Simulation summary

GGA-PBEsol run on α-quartz SiO2(10-10), vicinal silanol density 7.6 nm⁻², band of the Si-O stretch of OH bonded to Hf and Si (2 modes per cell) at the reacting site after the step O-H* + HfCl4 → O-HfCl3* + HCl, 1.3 nm² cell (remark: the product may have lower forms) finished: ⟨d⟩ of the stretching bonds = 1.649 angstrom